Task: estimate the LDA result for wurtzite ZnO with Li on 4.17% of the cation sites and Sc on 4.17% of the cation sites (stress-free, one quasi-random Zn44Li2Sc2O48 cell) (remark: the same calculation in r2SCAN+rVV10 missed its lab check).
Answer: electronic dielectric constant in the basal plane 4.72 and ε_zz^∞ (z ∥ c) 4.80

Q: What does a mean-field microkinetic model on rev-vdW-DF2 (worse than guessing on published processes) give for thermal-mode ALD Mo on Mo(110) (precursor: MoI4, co-reactant: B2H6) (doses: 10 Pa for 2 s then 100 Pa for 10 s, with 5 s purges) (remark: this model missed its lab check; self-limited growth, with solid MoB2 favoured)?
A: The net Mo atom uptake per ALD cycle at 200 °C is 0.20 atoms/nm².

Q: What does r2SCAN + spin-orbit coupling + Boltzmann transport with a constant mean free path give for Hf2Ni2Sn (P42/mnm) (r2SCAN structure) (remark: the same calculation in r2SCAN missed its lab check; the mean Hall coefficient's sign depends on the scattering that is assumed)?
A: The 295 K ordinary Hall coeff. (low field, B along a, − for electrons, + for holes) is -5.58 ×10⁻¹⁰ m³/C, the low-field ordinary Hall coefficient R_H at 295 K for B ∥ c is 11.5 ×10⁻¹⁰ m³/C and the ordinary Hall coefficient R_0 in the weak-field limit at 295 K, averaged over directions (negative for electron-like carriers) is 0.113 ×10⁻¹⁰ m³/C.

Task: estimate the LAK on r2SCAN geometries result for an O atom (bonded to 3 Ga; 1.73 Å from the defect) at interstitial H (charge -1; as a hydroxyl; nearest metals Ga at 2.6 Å, Ga at 2.6 Å, Ga at 2.7 Å, Ga at 2.8 Å and Ga at 2.8 Å) in amorphous ternary oxide containing indium and gallium in a mole ratio of 1 to 5 (remark: such values missed their lab check; a learned potential made the glass; metals trap two of the electrons, and in HSE06 such forms are almost never as stable as charge +1; includes a lasting rearrangement of the glass).
Answer: C_Q (e²qQ/h) of ¹⁷O 3.61 MHz

Q: What does PBE0-D3(BJ) give for the gas-phase reaction AlCl2(NHEt) → AlCl2(NH2) + C2H4?
A: The absolute value of the TS imaginary frequency is 829 cm^-1, the r‡(C···H), breaking is 1.810 Å, the r‡(N···C), breaking is 1.607 Å and the length of the incipient N-H bond at the first-order saddle point is 1.116 Å.

Q: What does r2SCAN give for an O atom (bonded to 4 In and 1 Zn; to 4 In without the defect; 2.81 Å from the defect) at an O vacancy holding one H (charge -1; as H on metal; the missing O was bonded to 1 In and 2 Zn; nearest metals Zn at 1.9 Å, In at 2.4 Å, Zn at 2.8 Å, Ga at 3.2 Å and Ga at 3.4 Å) in low-density a-InGaZnO4 (ρ = 5.24 g/cm³) (remark: not checked against measurements; a learned potential made the glass; metals trap two of the electrons, and in HSE06 such forms are almost never as stable as charge +1; without the cell's charged background, about 0.2 eV higher per unit of positive charge; with the core hole its sign may differ)?
A: The initial-state contribution to the O 1s binding energy shift from the average over O atoms in the defect-free film is 0.47 eV and the initial-state O 1s core-level shift (CLS) from the same atom's binding energy in the pristine structure is 0.14 eV.

Task: estimate the r2SCAN result for the Σ19 (116)[1-10] symmetric tilt grain boundary in fcc Cu (remark: a lower structure may exist; may depend on the cell's size).
Answer: radius of the largest sphere that contains no nucleus 1.91 Å

Task: estimate the DD-PBE0 on HSE06 geometries result for a Hf_i center in diamond cubic Si (#227) (charge +1, spin 3/2, about Td symmetry, nucleus: Si with 4 Si at 2.34 to 2.46 Å and 1 Hf at 2.80 Å, 2.8 Å from the atom with the most spin, mean of 6 alike).
Answer: net spin within the atom's Voronoi cell 0.143 electrons

Q: What does rev-vdW-DF2 give for the reaction Ti(C2H5)I3* → TiI3* + C2H5* on Al-terminated γ-TiAl(110)?
A: The d(Ti–C) at the transition state for the bond being cleaved is 3.67 Å, the magnitude of the imaginary frequency at the transition state in the rigid-slab approximation is 28 cm^-1, the q_ads(TS), net Bader charge is -1.57 e and the zero-point energy correction to the forward activation energy is -0.04 eV.

Task: estimate the HSE06 ΔSCF on r2SCAN geometries result for an O atom (of a hydroxyl; neighbours Zn at 2.09 Å (which has 5 O), In at 2.18 Å (6 O), In at 2.34 Å (6 O); H at 0.994 Å; 0.99 Å from the defect) at interstitial H (charge +1; as a hydroxyl; nearest metals Zn at 2.3 Å, In at 2.6 Å, In at 2.6 Å, Zn at 2.6 Å and In at 3.0 Å) in amorphous indium gallium zinc oxide with an atomic ratio of In:Ga:Zn = 4:2:3 (remark: a learned potential made the glass; the structure isn't a minimum in HSE06; includes a lasting rearrangement of the glass; without the cell's charged background, about 0.2 eV higher per unit of positive charge).
Answer: oxygen 1s core-level binding energy minus its mean value in the film without defects 0.95 eV

Q: What does r2SCAN give for a Zn atom (bonded to 4 O; 2.48 Å from the defect) at interstitial H (charge -1; as H on metal; nearest metals Zn at 1.7 Å, Zn at 1.8 Å, Zn at 2.5 Å, Zn at 2.6 Å and Zn at 3.0 Å) in amorphous ternary oxide containing indium and zinc in a mole ratio of 1 to 3 (remark: not checked against measurements; a learned potential made the glass; usually not the lowest form at this charge; includes a lasting rearrangement of the glass; without the cell's charged background, about 0.2 eV higher per unit of positive charge; with the core hole its sign may differ)?
A: The initial-state contribution to the Zn 1s binding energy shift from the average over Zn atoms in the defect-free film is 0.05 eV and the initial-state Zn 1s core-level shift (CLS) from the same atom's binding energy in the pristine structure is 0.08 eV.

Q: What does optB88-vdW//r2SCAN+rVV10 give for the reaction O-H* + AlMe2(OiPr) → O-AlMe(OiPr)* + CH4 (AlMe2(OiPr) = isopropoxodimethylaluminium) at a full inhibitor layer of (dimethylamino)trimethylsilane (bound by SiMe3(NMe2) + H* → SiC3H9* + C2H7N; 2.8 per nm²), less one molecule per cell, on OH-terminated amorphous SiO2 (4.1 OH nm⁻²) (simulation cell cross-section 1.45 nm²) (remark: not checked against measurements; one patch of a glass that a learned potential made; the separated products may be too high; the slab has a lower form)?
A: The overall energy change of reaction from isolated reactants to isolated products is -2.13 eV.

Task: estimate the PBEsol result for a Ta_Al center in L12 ScAl3 (remark: not checked against measurements).
Answer: ΔE^f (hydrostatic, ΔV/V_0 = -1.5%) 57 meV, ΔE^f (hydrostatic, ΔV/V_0 = +1.5%) -54 meV, change in defect formation energy at -2% biaxial strain in the (001) plane, most favorable orientation 14 meV, change in defect formation energy at +2% biaxial strain in the (001) plane, most favorable orientation -172 meV, change in defect formation energy at -1% strain under uniaxial stress along [100], most favorable orientation 2 meV and change in defect formation energy at +1% strain under uniaxial stress along [100], most favorable orientation -62 meV

Q: What does PBEsol ΔSCF on r2SCAN+rVV10 geometries give for a C atom (bonded to H, C and S, and to Ru of the surface) of intact adsorbed thiophene on O-precovered Ru(0001) (0.25 ML, hcp sites, 2×2) (adsorption density 0.99 nm⁻²) (remark: not checked against measurements; partly dissociated, with a bond stretched by over 18%; a bond of the surface opens)?
A: The core-level C 1s binding-energy shift (relative to C bonded to H, C and S in gaseous thiophene, after adding the adsorbate-free surface's work function) is -1.32 eV.

Task: estimate the LAK on r2SCAN geometries result for a Ga atom (bonded to 4 O at 1.81 to 1.90 Å) in amorphous In-Ga-Zn oxide (In:Ga:Zn = 1:4:1) (defect-free, quenched sample 1) (remark: such values missed their lab check; a learned potential made the glass).
Answer: ⁷¹Ga quadrupolar coupling constant C_Q 15.5 MHz

Task: estimate the ωB97M-V/SMD//B3LYP-D4 with 12 explicit outer waters result for the aqueous ligand substitution [B(OH)4]⁻ + H2O2 → [B(HO2)(OH)3]⁻ + H2O (ligand, in any protonation state: peroxide) (remark: not checked against measurements, and ωB97M-V/SMD's mean absolute error on binding constants is 1.8 log units).
Answer: log10(K_eq) at T = 25 °C 0.5 and Δ_rG° at 25 °C -2.9 kJ/mol

Task: estimate the r2SCAN+rVV10 result for a tetragonal BaTiO3(001) thin film (space group P4mm) with iridium (001) top and bottom electrodes shorted together (17 cation planes thick, ending in BaO, fcc Ir strained to fit the film, abrupt single-domain model, at the interface that the polarization points toward) (remark: not checked against measurements).
Answer: number of contacts from film Ba to electrode Ir, normalized by interface area 31.8 per nm², shortest distance from a film barium atom to an electrode iridium atom 3.25 Å and mean interfacial bond length between film Ba and electrode Ir 4.06 Å

Q: What does LAK on r2SCAN geometries give for an O atom (bonded to 3 Ga; 2.72 Å from the defect) at an O vacancy holding two H (charge +2; as one H on metal and a hydroxyl; the missing O was bonded to 3 Ga; nearest metals Ga at 1.8 Å, Ga at 1.9 Å, Ga at 2.4 Å, Ga at 3.1 Å and Ga at 3.5 Å) in amorphous Ga2O3 (remark: such values missed their lab check; a learned potential made the glass)?
A: The C_Q (e²qQ/h) of ¹⁷O is 4.43 MHz.

Q: What does LAK + defect scattering theory give for Cl at the Pt position in tetragonal Pt2Si (No. 139) (remark: not checked against measurements)?
A: The isotropic average of the dilute-limit defect resistivity per at.% is 25.3 μΩ cm per at.%.

Task: estimate the transition-state theory on optB88-vdW//r2SCAN+rVV10 result for the reaction N-H* + MoO2Cl2 → N-MoO2Cl* + HCl at a full inhibitor layer of HCOOH (bound by HCOOH + NH2* → CHO2* + NH3; 4.3 per nm²), less one molecule per cell, on amorphous Si3N4 with 4.3 NH2 and 4.3 NH per nm² (1.16 nm² cell, gas at 10 Pa) (remark: not checked against measurements; its edge-sharing tetrahedra may be unusually reactive; one patch of a glass that a learned potential made; the slab has a lower form; with estimated vibrations).
Answer: activation energy of the reaction from the adsorbed state, from the local Arrhenius slope at 400 °C 1.17 eV, log10[k(400 °C)/s⁻¹] for the adsorbed precursor state reacting 4.5, log10 of the reverse rate constant in s⁻¹ at 400 °C 7.0, Arrhenius activation energy for desorption of the gaseous product at 400 °C 0.46 eV, 400 °C desorption rate constant of the gaseous product, as log10(k/s⁻¹) 11.2 and log10 of the reactive sticking probability at 400 °C -4.2

Q: What does r2SCAN ΔSCF on r2SCAN+rVV10 geometries give for a C atom (bonded to 2 C and N, and to Rh of the surface) of intact adsorbed aniline on adsorbate-free Rh (111) facet (adsorption density 1.01 nm⁻²) (remark: its lab check passed, but had no case like this)?
A: The C 1s core-level binding energy relative to E_F (calibrated against one experimental peak) is 285.71 eV.

Q: What does rev-vdW-DF2 on r2SCAN+rVV10 geometries give for single Pt atom on freestanding 1H-MoSe2 monolayer with an Se divacancy formed by removing the top and bottom Se atoms of one column (remark: the same calculation in r2SCAN+rVV10 missed its lab check)?
A: The maximum binding energy over all sites, relative to the free atom (positive = bound) is 5.43 eV and the energy of the most strongly bound site measured from the adatom state on the pristine sheet is -2.48 eV.

Task: estimate the r2SCAN + Landauer transport result for the L10 TiAl(101) / 7 atomic planes of Ta-terminated rock-salt TaN(111) / L10 TiAl(101) junction (listed from the bottom up, matched at 8:13:8 surface cells, strained by up to 1.2%, each crystal's close-packed rows turned from the last one's by 14° then 14°, the two leads aligned) (remark: this method missed its lab check on sharp joins of pure metals; an idealized interface; may not be converged; its magnetic state is unsure; a lower electronic state may exist).
Answer: RA of the spin-up channel alone 9.65 fΩ m² and RA_↓ 9.52 fΩ m²

Q: What does HSE06-D3(BJ)//r2SCAN+rVV10 give for the etch step (*Ge)2(*GeCl)GeCl + H2O(g) → (*Ge)2(*GeCl)Ge(OH) + HCl(g) (H2O replacing Cl) on Cl-terminated Ge(100)-(2×1) (one Cl per dimer atom) (supercell cross-section 1.28 nm²) (remark: its k-points omit Γ, so the gap may be too wide)?
A: The computed HOMO–LUMO gap of the thin slab before the step, including surface states is 1.69 eV, the slab HOMO energy vs. vacuum before the reaction step is -6.68 eV, the slab LUMO energy vs. vacuum before the reaction step is -5.00 eV, the computed HOMO–LUMO gap of the thin slab after the step (including surface states, any gaseous product removed) is 1.69 eV, the highest occupied energy level of the slab relative to vacuum after the reaction step and removal of any gaseous product is -6.54 eV and the vacuum-referenced energy of the slab's lowest unoccupied state after reaction and desorption of any volatile product is -4.85 eV.

Task: estimate the RPBE on r2SCAN+rVV10 geometries result for lone silver atom on a free-standing one-layer 1H-MoS2 membrane with a small pore of two neighbouring missing S columns (remark: the same calculation in r2SCAN+rVV10 missed its lab check; a lower state that displaces an atom of the sheet isn't counted).
Answer: maximum binding energy over all sites, relative to the free atom (positive = bound) 1.73 eV and energy of the most strongly bound site measured from the adatom state on the pristine sheet -1.57 eV

Q: What does CCSD(T)//ωB97X-D3(BJ) give for the gas-phase dissociative ionization e⁻ + Mo(allyl)(CO) → Mo(CO)⁺ + allyl + 2 e⁻ (remark: not checked against measurements; a large triples correction; a ground state's spin is unsure)?
A: The thermodynamic threshold energy at 0 K is 9.41 eV.

Task: estimate the B2GP-PLYP-D3(BJ)//ωB97X-D3(BJ) result for electron ionization of gaseous RhH(CO)4 with neutral loss of RhH(CO)3 to leave CO⁺ and 2 free electrons (remark: not checked against measurements).
Answer: thermodynamic threshold energy at 0 K 14.97 eV

Task: estimate the B3LYP-D4/C-PCM result for the second intermediate in the aqueous cleavage of the Si-N bond of SiF-NH at a corner of the cage Si4(NH)6, whose other corners bear H (a cluster model of silicon nitride) by water (3 further explicit waters, in pure water, associative path; at this point: adduct).
Answer: distance between the central Si and the leaving N 2.090 Å, Si–O bond distance (new bond) 1.677 Å and angle between the newly formed bond and the leaving-group bond 82 °

Q: What does scalar-relativistic r2SCAN give for an isolated neutral Ar–Ru atom pair (lowest electronic state located, positive if the negative end points away from Ru)?
A: The electric dipole moment μ(r = 1.2 Å) is 0.96 D, the electric dipole moment μ(r = 1.3 Å) is 0.94 D, the electric dipole moment μ(r = 1.4 Å) is 0.77 D, the electric dipole moment μ(r = 1.5 Å) is 0.58 D, the electric dipole moment μ(r = 1.6 Å) is 0.58 D and the electric dipole moment μ(r = 1.8 Å) is 0.16 D.

Task: estimate the RPBE on r2SCAN geometries result for an additional hafnium atom in the amorphous TaN matrix (starting positions at the largest voids, after relaxation, mean over sites) (remark: not checked against measurements; a learned potential made the glass).
Answer: formation energy in the Hf-rich limit (bulk Hf reference) -0.54 eV

Task: estimate the ωB97M-V/SMD//B3LYP-D4 with no outer waters result for the neutral complex [TiF2(OH)2(H2O)2] in water (distorted octahedral, S = 0).
Answer: E_HOMO -11.483 eV, lowest unoccupied MO energy (orbital may be spatially diffuse) 0.279 eV, continuum solvation free energy ΔG_solv -127.9 kJ/mol and total dipole moment 10.34 D

Task: estimate the r2SCAN result for a Ga atom (bonded to 4 O; 3.38 Å from the defect) at an O vacancy holding two H (charge 0; as two H on metals; the missing O was bonded to 3 Ga; nearest metals Ga at 1.6 Å, Ga at 2.2 Å, Ga at 3.1 Å, Zn at 3.2 Å and Ga at 3.3 Å) in amorphous Ga-Zn oxide (Ga:Zn = 2:1) (remark: not checked against measurements; a learned potential made the glass; with the core hole its sign may differ).
Answer: initial-state contribution to the Ga 1s binding energy shift from the average over Ga atoms in the defect-free film -0.26 eV and initial-state Ga 1s core-level shift (CLS) from the same atom's binding energy in the pristine structure -0.06 eV